An H atom (of a hydroxyl; nearest O at 0.972 and 2.15 Å; its O has In at 2.22 Å (which has 5 O), In at 2.23 Å (6 O), In at 2.41 Å (3 O)) at interstitial H (charge -1; as a hydroxyl; nearest metals In at 2.5 Å, In at 2.7 Å, Zn at 2.8 Å, In at 2.8 Å and In at 3.1 Å) in underdense amorphous InGaZnO4 of density 5.24 g/cm³ was studied in LAK on r2SCAN geometries (remark: such values missed their lab check, which had only other elements; a learned potential made the glass; metals trap two of the electrons, and in HSE06 such forms are almost never as stable as charge +1; includes a lasting rearrangement of the glass), where its quadrupole coupling C_Q of ²H equals 0.282 MHz and its field-gradient asymmetry η equals 0.04.